DFT results

Within DFT (PBEsol), GaPS2Se2 (space group P1) (remark: without LO-TO splitting) is found to have an ω_max(Γ) of 513 cm^-1.